Computed values

* Br6CaIn in Fm-3m, No. 225: WC (remark: doubtful: it includes the strain energy of another functional's geometry) E_f -1.1 eV atom⁻¹
* ordered MgSn0.5Ge0.5P2 in I-4, No. 82: AM05 E_f -0.2 eV atom⁻¹